DFT results

orthorhombic NiIrGeSi (space group Pmm2, no. 25) by RPBE (remark: doubtful: it includes the strain energy of another functional's geometry) => energy of mixing ΔE_mix (reference states: Ni2GeSi and Ir2GeSi, both in space group Pmm2) -33.65 meV atom⁻¹